First-principles data

At the DD-RSH-CAM level, a C interstitial in hexagonal gallium(III) nitride (remark: a lower state may be missing; this method missed its lab check on levels) shows a ZPL (h⁺ capture at q = +1) of 2.01 eV, a Franck–Condon shift for hole capture at charge +1 of 1.14 eV, a mean phonon energy ħω for hole capture at q = +1 of 124 meV and a crossing-point barrier for nonradiative multiphonon hole capture by the center in charge state +1 of 0.17 eV.

According to HSE06, K on the C site in 4H-silicon carbide (Wyckoff 2b site, 4-fold coordinated by Si, mean neighbour distance 1.88 Å) (remark: a lower state may be missing) has a zero-phonon line (ZPL) for electron capture at q = +2 of 1.70 eV, a lattice relaxation energy for electron capture by the +2 charge state of 0.22 eV, an avg. phonon energy (e⁻ capture at q = +2) of 85 meV, a lower bound on the HR factor for electron capture at charge +2 of 2.6, a classical CC-diagram barrier to nonradiative electron trapping by a defect of charge +2 of 2.50 eV and an emission maximum assuming radiative electron capture by a center of charge +2 of 1.48 eV.

According to r²SCAN with HSE06 band edges + a polaron self-interaction correction, H on the O site in orthorhombic HZO (#65) (Wyckoff 4g, CN = 1 (Hf) + 2 (Zr), ⟨d⟩ = 2.10 Å) (remark: the carriers may be the host's own; this method missed its lab check on levels) has a ZPL (h⁺ capture at q = 0) of 4.48 eV, a Franck–Condon shift for hole capture at charge 0 of 0.94 eV, a mean phonon energy ħω for hole capture at q = 0 of 74 meV, a S (Huang–Rhys, lower bound) for h⁺ capture at q = 0 of 12.7, a crossing-point barrier for nonradiative multiphonon hole capture by the center in charge state 0 of 3.34 eV and a spectral width of the emission at T = 300 K (h⁺ capture, initial q = 0) of 0.66 eV.

At the DD-RSH-CAM level, Ni on the Al site in monoclinic ScAl7N8 (#8) (ordered alloy, Wyckoff position 2a, coordinated by 4 N at an average distance of 1.91 Å) (remark: this method missed its lab check on levels) shows a zero-phonon line (ZPL) for electron capture at q = 0 of 3.91 eV, a lattice relaxation energy for electron capture by the 0 charge state of 0.85 eV, an avg. phonon energy (e⁻ capture at q = 0) of 84 meV, a lower bound on the HR factor for electron capture at charge 0 of 10.1, a classical CC-diagram barrier to nonradiative electron trapping by a defect of charge 0 of 2.76 eV and an emission maximum assuming radiative electron capture by a center of charge 0 of 3.06 eV.

According to r²SCAN with HSE06 band edges + a polaron self-interaction correction, In on the Li site in LiNbO3-type lithium tantalate (remark: a charge may not be stable) has a ZPL (h⁺ capture at q = +1) of 4.98 eV, a Franck–Condon shift for hole capture at charge +1 of 0.65 eV, a mean phonon energy ħω for hole capture at q = +1 of 89 meV, a S (Huang–Rhys, lower bound) for h⁺ capture at q = +1 of 7.4, a crossing-point barrier for nonradiative multiphonon hole capture by the center in charge state +1 of 7.20 eV and a spectral width of the emission at T = 300 K (h⁺ capture, initial q = +1) of 0.58 eV.

According to HSE06, Fe on the Mo site in molybdenite (molybdenum(IV) sulfide) (#194) (remark: a charge may not be stable; this method missed its lab check on levels) has a ZPL (h⁺ capture at q = -1) of 0.74 eV, a Franck–Condon shift for hole capture at charge -1 of 0.19 eV, a mean phonon energy ħω for hole capture at q = -1 of 17 meV, a S (Huang–Rhys, lower bound) for h⁺ capture at q = -1 of 11.1, a crossing-point barrier for nonradiative multiphonon hole capture by the center in charge state -1 of 0.41 eV and a luminescence peak if a centre of charge -1 captures a hole radiatively of 0.55 eV.

At the r²SCAN with HSE06 band edges level, As on O's site in B-Ta2O5 (C2/c) (on the 8f site with 2 Ta neighbours at a mean 1.92 Å) (remark: this method missed its lab check on levels) shows a ZPL (h⁺ capture at q = -1) of 3.50 eV, a Franck–Condon shift for hole capture at charge -1 of 0.77 eV, a mean phonon energy ħω for hole capture at q = -1 of 58 meV, a S (Huang–Rhys, lower bound) for h⁺ capture at q = -1 of 13.3, a crossing-point barrier for nonradiative multiphonon hole capture by the center in charge state -1 of 2.42 eV and a spectral width of the emission at T = 300 K (h⁺ capture, initial q = -1) of 0.55 eV.

At the DD-RSH-CAM level, W on the Ga site in α-gallia (#167) shows a ZPL (h⁺ capture at q = +2) of 3.49 eV, a Franck–Condon shift for hole capture at charge +2 of 1.25 eV, a mean phonon energy ħω for hole capture at q = +2 of 80 meV, a S (Huang–Rhys, lower bound) for h⁺ capture at q = +2 of 15.6, a crossing-point barrier for nonradiative multiphonon hole capture by the center in charge state +2 of 1.01 eV and a luminescence peak if a centre of charge +2 captures a hole radiatively of 2.25 eV.

According to DD-RSH-CAM, Ag on C's site in C (Fd-3m) has a ZPL (h⁺ capture at q = -1) of 3.58 eV, a Franck–Condon shift for hole capture at charge -1 of 0.14 eV, a mean phonon energy ħω for hole capture at q = -1 of 105 meV, a S (Huang–Rhys, lower bound) for h⁺ capture at q = -1 of 1.3, a crossing-point barrier for nonradiative multiphonon hole capture by the center in charge state -1 of 21.46 eV and a luminescence peak if a centre of charge -1 captures a hole radiatively of 3.44 eV.

According to HSE06, interstitial Ta in HfO2 (Pca21) (remark: a lower state may be missing; this method missed its lab check on levels) has a ZPL (h⁺ capture at q = +3) of 3.14 eV, a Franck–Condon shift for hole capture at charge +3 of 1.49 eV, a mean phonon energy ħω for hole capture at q = +3 of 53 meV, a crossing-point barrier for nonradiative multiphonon hole capture by the center in charge state +3 of 0.45 eV, a luminescence peak if a centre of charge +3 captures a hole radiatively of 1.65 eV and a spectral width of the emission at T = 300 K (h⁺ capture, initial q = +3) of 0.75 eV.

According to r²SCAN+rVV10 with HSE06 band edges, a Cl interstitial in orthorhombic GeAsSe (#52) (remark: a lower state may be missing) has a ZPL (h⁺ capture at q = -1) of 1.26 eV, a Franck–Condon shift for hole capture at charge -1 of 0.51 eV, a mean phonon energy ħω for hole capture at q = -1 of 11 meV, a S (Huang–Rhys, lower bound) for h⁺ capture at q = -1 of 46.4, a crossing-point barrier for nonradiative multiphonon hole capture by the center in charge state -1 of 0.28 eV and a spectral width of the emission at T = 300 K (h⁺ capture, initial q = -1) of 0.38 eV.

According to r²SCAN with HSE06 band edges, Ge on Al's site in alpha-AlF3 (R-3c) (remark: this method missed its lab check on levels) has a ZPL (h⁺ capture at q = -1) of 6.52 eV, a Franck–Condon shift for hole capture at charge -1 of 2.23 eV, a mean phonon energy ħω for hole capture at q = -1 of 63 meV, a S (Huang–Rhys, lower bound) for h⁺ capture at q = -1 of 35.5, a crossing-point barrier for nonradiative multiphonon hole capture by the center in charge state -1 of 2.07 eV and a spectral width of the emission at T = 300 K (h⁺ capture, initial q = -1) of 0.96 eV.

At the r²SCAN with HSE06 band edges + a polaron self-interaction correction level, Sr on the Zr site in ferroelectric orthorhombic zirconium oxide (remark: a charge may not be stable) shows a zero-phonon line (ZPL) for electron capture at q = -1 of 4.31 eV, a lattice relaxation energy for electron capture by the -1 charge state of 1.32 eV, an avg. phonon energy (e⁻ capture at q = -1) of 66 meV, a lower bound on the HR factor for electron capture at charge -1 of 20.1, a classical CC-diagram barrier to nonradiative electron trapping by a defect of charge -1 of 1.69 eV and a FWHM at 300 K of the luminescence from electron capture by a centre of charge -1 of 0.75 eV.

At the r²SCAN with HSE06 band edges level, a Ni interstitial in monoclinic InAl7N8 (#8) (atomically ordered alloy) (remark: a lower state may be missing) shows a zero-phonon line (ZPL) for electron capture at q = +2 of 2.61 eV, a lattice relaxation energy for electron capture by the +2 charge state of 1.09 eV, an avg. phonon energy (e⁻ capture at q = +2) of 57 meV, a classical CC-diagram barrier to nonradiative electron trapping by a defect of charge +2 of 0.52 eV and a FWHM at 300 K of the luminescence from electron capture by a centre of charge +2 of 0.66 eV.

At the HSE06 level, Co on Zn's site in ZnInGaO4 (R3m) (remark: this method missed its lab check on levels) shows a ZPL (h⁺ capture at q = 0) of 1.62 eV, a Franck–Condon shift for hole capture at charge 0 of 1.00 eV, a mean phonon energy ħω for hole capture at q = 0 of 64 meV, a S (Huang–Rhys, lower bound) for h⁺ capture at q = 0 of 15.5 and a crossing-point barrier for nonradiative multiphonon hole capture by the center in charge state 0 of 0.09 eV.

According to HSE06, W on the B site in zinc blende boron arsenide has a ZPL (h⁺ capture at q = -1) of 0.99 eV, a Franck–Condon shift for hole capture at charge -1 of 0.13 eV, a mean phonon energy ħω for hole capture at q = -1 of 41 meV, a crossing-point barrier for nonradiative multiphonon hole capture by the center in charge state -1 of 1.36 eV, a luminescence peak if a centre of charge -1 captures a hole radiatively of 0.85 eV and a spectral width of the emission at T = 300 K (h⁺ capture, initial q = -1) of 0.21 eV.

According to DD-RSH-CAM, an Ag interstitial in sapphire (aluminium oxide) (remark: a lower state may be missing; the guest may have taken a host atom's site; the carriers may be the host's own; this method missed its lab check on levels) has a zero-phonon line (ZPL) for electron capture at q = +2 of 6.42 eV, a lattice relaxation energy for electron capture by the +2 charge state of 1.60 eV, an avg. phonon energy (e⁻ capture at q = +2) of 80 meV, a lower bound on the HR factor for electron capture at charge +2 of 20.0, a classical CC-diagram barrier to nonradiative electron trapping by a defect of charge +2 of 3.61 eV and an emission maximum assuming radiative electron capture by a center of charge +2 of 4.82 eV.